DFT results

compound  symmetry  system  functional  lowest ω_opt(Γ) (< 0 if imaginary) [cm-1]
rhombohedral Cs3TlF4  R3m, no. 160  biaxial ε∥ = -2%, (0001) plane  PBEsol  33.93